DFT results

Crystal & Space group & Theory & Remark & Static dielectric constant \\
\hline
cubic perovskite CsHgF3 & Pm-3m & GGA-PBEsol & - & 16.0 \\
hexagonal Ag3ClBr2 & #187 & GGA-PBEsol & doubtful & 14.2 \\